Simulation summary

crystal & system & method & distance between the central Hf atom and a coordinating F atom [Å] & R_Hf–N [Å] & F-Hf-F bond angle [deg] & bond angle ∠(F–Hf–N) [deg] \\
\hline
gaseous HfF2(NH3)⁺ & doublet, cation of: amminedifluorohafnium & ωB97X-D3(BJ) & 1.869 & 2.314 & 121 & 119 \\